First-principles data

Calculations on the product complex of the gas-phase silylation Mo(CH2CHCH2)Cp(CO)2 + Si2Cl6 → Mo(SiCl3)Cp(CO)2 + SiCl3CH2CHCH2 (in the singlet electronic state) with ωB97X-D3(BJ) yield a Si–C distance (bond formed in the reaction) of 1.85 angstrom and a MBO of the Si–C bond that forms in the reaction of 1.10.
With r²SCAN ΔSCF on HSE06 geometries, we obtain for a Si atom (bonded to 3 Si at 2.37 Å; 2.2 Å from the defect's centre; 3.3 Å into the Si from the interface) at a Si vacancy (charge -2; 2.1 Å into the Si from the interface) in a stack of SiO₂/Si(001) under 1.5% biaxial compressive strain (remark: atoms' shifts narrowly missed their lab check; one small model of the interface; the frozen core made Si's shifts 12% too large in test molecules) a Si 2p CLS vs. the average BE inside defect-free Si of -1.31 eV.
With rev-vdW-DF2, we obtain for Mo(N(CH3)2)4 adsorbed on Mo(321) precovered with 3.0 N(CH3)2 per nm² (surface cell area 1.67 nm²) (remark: a rough estimate, and no saddle) an adlayer penetration energy, referenced to the gas-phase molecule of 1.09 eV.
Calculations on outward diffusion of N at the Sc-terminated ScSi(010) surface (axes c < a < b, the most weakly bound atom of an adsorbed layer of 10.3 N atoms/nm² (6 per cell), with the others left on the surface, from its most stable site 2.15 to 4.3 Å deep to that up to 2.15 Å deep) with r²SCAN+rVV10 on rescaled rev-vdW-DF2 geometries (remark: not checked against measurements; a host atom moved far off its site) yield an overall ΔE‡ (no ZPE correction) of 1.31 eV.
With binary-encounter-Bethe (BEB) theory on Hartree-Fock orbitals with an ωB97M-V threshold, we obtain for gaseous BeBr (name: beryllium monobromide) (remark: this method missed its lab check) a maximum of the total ionization cross section σ_ion(E) for electron collisions of 6.32 Å².
With rev-vdW-DF2, we obtain for the surface reaction between Al(CH₃)₃Cl* and WO₂Cl* giving Al(CH₃)₂Cl* and WO₂(CH₃)Cl* on tungsten (110) (remark: this method missed its lab check; a bond is so stretched that an adsorbate may be little more than its pieces; only an estimate, as no saddle converged) an ETS − EIS, with the reactants adsorbed separately as the initial state of 1.01 eV.
With DD-r²SCAN, we obtain for the Nb–Sc complex (Nb_Zr–Sc_Zr) in monoclinic ZrO₂ (most favourable atomic arrangement for each defect charge) (remark: not checked against measurements) an E(0/−1) - E_VBM of 4.40 eV, a pressure coefficient of the (0/-1) charge transition level with respect to the valence band edge of 23 meV/GPa and a pressure dependence of the (0/-1) level depth below EC, d(EC − ET)/dP of -21 meV/GPa.
With ωB97M-V/SMD//B3LYP-D4 with no outer waters, we obtain for aqueous [Ru(C3H4N2)2(OH)(H2O)3]²⁺ (octahedral, doublet, ligand bound by 2 ring N, protonated at ring N ×2; ligand, in any protonation state: imidazole) an intrinsic atomic orbital partial charge on ruthenium of 1.26 e, a mean intrinsic atomic orbital charge per imidazole ligand of 0.33 e, an average IAO charge per water ligand of 0.18 e, an IAO charge on the hydroxide ligand of -0.46 e, an IAO partial charge of the most positively charged hydrogen atom of 0.443 e and an electron spin population at the ruthenium centre of 0.86.
Calculations on adsorbed atomic Cl on the (111) surface of Ir (space group Fm-3m) (unreconstructed, with the B step (close-packed, with a triangular microfacet), on the vicinal (332) surface with terraces 12.5 Å wide, one Cl per 8.1 Å of step, with Cl at the step, bonded to 2 Ir of the step's edge) with RPBE on rescaled PBEsol geometries (remark: not checked against measurements) yield an energy relative to the most stable terrace site of -0.65 eV.
Calculations on indium-doped Si₃Ge (P-4m2) containing 3.8×10²⁰ cm⁻³ of substitutional In_Ge (3.12% of that sublattice) (atomically ordered alloy, neutral dopants on a regular lattice, r2SCAN cell of the dopant-free crystal, SOC off) with LAK on r²SCAN geometries (remark: not checked against measurements) yield an energy shift of the top of the valence band on doping, with the cores of the host atoms lined up of 0.141 eV, a remaining spectral weight at the top of the valence band of 81 %, a percentage contribution of indium to the valence band maximum (VBM) of 7.2 %, a ΔE_CBM (doped minus undoped, host cores aligned) of 0.026 eV, a Bloch spectral weight of the CB edge of 98 % and a CBM weight on In of 0.9 %.
With r2SCAN meta-GGA, we obtain for C diffusion along the Σ7 (21-30)[0001] symmetric tilt grain boundary in hcp Ru (remark: this method missed its lab check) a segregation energy relative to the most stable site in bulk Ru (negative = favourable) of -1.29 eV.
Calculations on a shorted capacitor of polar (Pca21) Hf0.5Zr0.5O2 (111) between Ru(0001) electrodes (6 cation planes thick, ordered alloy, hcp Ru strained to fit the film, abrupt single-domain model, polarization counted from cubic fluorite, with Al in place of the metal of the electrode's first plane at its top interface, at the bottom electrode) with PBEsol on r²SCAN+rVV10 geometries (remark: the same calculation in r2SCAN+rVV10 missed its lab check; includes any change in the interface's bonding) yield an electron barrier with polarization pointing away from the electrode minus that with it pointing toward the electrode of -0.27 eV.
Calculations on the reaction Ti(C6H6)2* → Ti(C6H6)* + C6H6* on Si-terminated C54-TiSi2(111) precovered with 1.7 C6H6 per nm² (surface cell area 1.82 nm²) with rev-vdW-DF2 (remark: this method missed its lab check on clean surfaces' barriers; the path may rise further; any barrier to entering the layer is left out; only an estimate, as no saddle converged) yield a transition-state energy relative to the gas-phase reactant of -0.34 eV.
With r2SCAN meta-GGA, we obtain for solute Ge atoms in PtAl₂ (space group Fm-3m, #225) (rich limits from the elemental reference phases or the onset of spontaneous vacancy formation, neglecting secondary compound phases) (remark: this method missed its lab check) an equilibrium activation energy Q for diffusion via Al vacancies in the Pt-rich limit, measured from its lowest-energy site of 2.13 eV and an equilibrium activation energy for diffusion by the Al vacancy mechanism, relative to its most stable site (Al-rich limit) of 5.23 eV.
With harmonic transition-state theory on r²SCAN+rVV10//rev-vdW-DF2, we obtain for the reaction CH3NC(CH3)O* + O* → CH3C(O)NCH2* + OH* on Cu(111) (remark: the same calculation in rev-vdW-DF2 missed its lab check on barriers) a log10 k_fwd (s⁻¹ per site, unit coverages) at 200 °C of 1.6, a log10 k_fwd (s⁻¹ per site, unit coverages) at 300 °C of 3.5, a log10 k_fwd (s⁻¹ per site, unit coverages) at 400 °C of 4.8 and a log10 of the reverse rate coefficient in s⁻¹ per surface site at 300 °C, for unit coverages of the reacting species of 4.3.
Calculations on an ordered monolayer of the sulfonic acid C4H10O3S (R-SO3H → RSO3* + H*, R = butyl, H* on a surface anion) on unpassivated (0001) face of hexagonal La₂O₃ (packing density 3.74 molecules/nm², 2 per supercell) with rev-vdW-DF2 (remark: not checked against measurements; includes a rearrangement of the surface) yield an energy change per molecule on reaction of the gas with the uncoated surface (negative if energy is released) of -2.83 eV and a monolayer formation energy per unit area from the uncoated surface and the gas (negative if favourable) of -10.6 eV/nm².
Calculations on a free-standing wurtzite (P6_3mc) ZnO(0001) slab with 6 cation layers (2×2 lateral cell of 36 Å², positive face decorated with OH⁻ and negative face with H⁺, 4 per face per cell) with r²SCAN+rVV10 (remark: not checked against measurements; unsure, as the film's gap is nearly or fully closed in r2SCAN+rVV10; rough) yield a triplet energy relative to the singlet of -0.2 eV.
With harmonic transition-state theory on r²SCAN+rVV10//rev-vdW-DF2, we obtain for the reaction Cu(acac)* → Cu(CH3C(O)CHC(CH2)O)* + H* on Al/Cu-terminated θ-CuAl2(101) (acac: acetylacetonate) (remark: the same calculation in rev-vdW-DF2 missed its lab check on barriers; a lower minimum than the products' lies just after the saddle) a log10 of the reverse rate coefficient in s⁻¹ per surface site at 300 °C, for unit coverages of the reacting species of 5.7.
Calculations on cleavage on the (10-11) plane of AlN (space group P63mc) (wurtzite structure, cut between atomic planes 0.39 Å apart, with Al outermost on both sides) with r²SCAN+rVV10 on r²SCAN geometries (remark: not checked against measurements; may depend on the slab's thickness) yield an ideal work of separation to form two surfaces relaxed with (1×1) periodicity of 7.29 J/m² and an unrelaxed cleavage energy (total for both faces) of 9.03 J/m².
With HSE06 hybrid DFT, we obtain for O_i near the a-Al₂O₃/a-In₃GaZn₂O₈ interface (2.6 Å into the amorphous In3GaZn2O8 from interface 2, bonded to 1 O + 1 Zn at charge +1, bonded to 1 Ga + 1 In + 1 Zn at charge -2, Fermi level at the VBM of amorphous In3GaZn2O8, against O2 molecules) (remark: one site in one model; not checked against measurements) a defect formation energy in charge state 0 of 0.86 eV.
Calculations on a Cl atom (in ClOS; bonded to S, and to Hf of the surface) of reacted SOCl2 (split into ClOS (on Hf and O) and Cl (on Hf)) on clean m-HfO₂(-111) (coverage 0.76 × 10¹⁴ cm⁻²) with r²SCAN ΔSCF on r²SCAN+rVV10 geometries (remark: not checked against measurements; other products may be lower) yield a Cl 2p3/2 BE shift (reference: Cl attached to S in SOCl₂ vapor) of -2.30 eV, an initial-state contribution to the Cl 2p3/2 core-level shift relative to Cl bonded to S in gas-phase SOCl₂ of -0.65 eV and a final-state component ΔE_final of the Cl 2p3/2 shift from Cl bonded to S in SOCl₂ gas of -1.65 eV.
Calculations on the product complex of the gas-phase reaction Si(OCH3)3(CH2CH2CH3) + SiCl(OSiH3)3 → SiCl(OCH3)2(CH2CH2CH3) + Si(OCH3)(OSiH3)3 (singlet; second reactant: a molecular model of a chloride; surface modeled: silica) with PW6B95-D3(BJ)//ωB97X-D3(BJ) (remark: not checked against measurements) yield a relative enthalpy at 298 K (vs. separated reactants) of -53.0 kJ mol⁻¹.
Calculations on a Zn atom (bonded to 4 O; 3.20 Å from the defect) at two interstitial H from a split H2 (charge 0; as one H on metal and a hydroxyl; the metals nearest to either H are Zn at 1.6 Å, Zn at 2.4 Å, Zn at 2.5 Å, In at 2.6 Å and In at 2.7 Å) in amorphous In-Zn oxide (In:Zn = 1:5) with r2SCAN meta-GGA (remark: not checked against measurements; a learned potential made the glass; includes a lasting rearrangement of the glass; with the core hole its sign may differ) yield a Zn 1s BE shift (initial state only) vs. mean Zn BE of the defect-free film of -0.52 eV and a Zn 1s BE shift (initial state only, same atom, defective minus pristine) of -0.22 eV.
Calculations on vacancy-mediated migration of Sb in ZrSi₂ (space group Cmcm, #63) (Si-site substitution with a V_Si partner, c < a < b setting) with optB86b-vdW on r²SCAN geometries (remark: not checked against measurements; activation energies built on it missed their lab check) yield an in-plane migration barrier, (010) plane of 0.91 eV, an upper-bound activation energy for migration in three dimensions of 2.42 eV and a highest saddle-point energy for solute jumps, relative to the most stable solute–vacancy pair of 0.62 eV.